Simulation summary

Q: What does r2SCAN+U give for CsBaMnO4 (Pnma)?
A: The cell volume per atom is 18.1 Å3/atom.

Q: What does HSE06 give for MgV4O10 (Pm)?
A: The computed minimum direct band gap is 2.57 eV.

Q: What does r2SCAN give for HgCdO2 (R-3m)?
A: The CBM effective mass is 0.34 m_0.

Task: estimate the r2SCAN result for TlBiF4 (P21/m).
Answer: average Bader charge of Tl 0.86 e, average Bader charge of Bi 2.28 e and average Bader charge of F -0.78 e

Q: What does r2SCAN give for HfMoIr6 (P4/mmm)?
A: The density of states at the Fermi energy is 0.33 per eV per atom.

Q: What does r2SCAN give for Mg3NbPt12 (P4/mmm)?
A: The CIELAB lightness L* is 85, the a* value is -1, the b* is 4 and the C* is 4.

Q: What does r2SCAN+rVV10 give for La8GeAs3Te4 (R-3m)?
A: The bare intraband plasma frequency ħω_p is 3.47 eV, the smallest eigenvalue of the unscreened plasma frequency tensor is 3.22 eV, the lowest bulk plasmon energy is 1.10 eV, the transparency bandwidth above the plasmon resonance is 0.00 eV, the percentage of solar radiation absorbed by an opaque slab is 67 % and the T_lum (film thickness 10 nm) is 56 %.

Q: What does r2SCAN+U+rVV10 shifted to the HSE06 gap give for KAgFe2Cl8 (P-3m1)?
A: The n(E ⊥ c) at 589 nm is 1.87 and the refractive index for 589 nm light polarised parallel to the c-axis is 1.85.

Task: estimate the r2SCAN+rVV10 result for La2Sn3Bi3 (Pmmm).
Answer: Bader volume averaged over La sites 23.4 Å³, Bader volume averaged over Sn sites 29.7 Å³ and Bader volume averaged over Bi sites 32.4 Å³

Task: estimate the r2SCAN+rVV10 result for LiICl4 (P21/c).
Answer: computed band gap 2.36 eV

Q: What does r2SCAN+rVV10 shifted to the HSE06 gap give for K2NdSmS4 (P2/m) (remark: 4f levels left out)?
A: The direct absorption onset at α = 1 μm⁻¹ is 3.62 eV, the computed offset of the absorption onset above the band gap is 0.50 eV, the direct absorption onset at α = 10 μm⁻¹ is 3.73 eV, the linear absorption coefficient (direct transitions, 589 nm) is 0.00 per μm and the ideal solar conversion efficiency of a 0.5 micron thick PV cell without phonon-assisted absorption is 0.8 %.

Task: estimate the r2SCAN result for Ba7Hf(BO3)6 (R-3).
Answer: energy separation between the two highest valence bands 0.00 eV

Q: What does r2SCAN give for MnIrCuGa (F-43m)?
A: The Mn spin moment magnitude (with SOC) is 3.70 μB.

Task: estimate the r2SCAN+rVV10 shifted to the HSE06 gap result for C11H18O4 (P21).
Answer: n(0) 1.59, high-frequency dielectric constant 2.54, 589 nm refractive index 1.61, Δn(λ → ∞) 0.038, birefringence at 589 nm 0.039 and Abbe value 59

Q: What does r2SCAN give for Mg3Ga8 (Immm)?
A: The bare intraband plasma frequency ħω_p is 5.95 eV, the smallest eigenvalue of the unscreened plasma frequency tensor is 3.60 eV, the lowest bulk plasmon energy is 13.62 eV, the plasmonic FOM (−Re ε/Im ε) at 633 nm is 0.02, the percentage of solar radiation absorbed by an opaque slab is 31 % and the T_lum (film thickness 10 nm) is 11 %.

Task: estimate the r2SCAN+rVV10 result for C22H16F6O2S2 (P-1).
Answer: elastic constant C44 5.3 GPa, elastic constant C55 8.5 GPa, elastic constant C66 5.7 GPa, elastic constant C14 2.1 GPa, elastic constant C15 -1.1 GPa and elastic constant C16 -3.0 GPa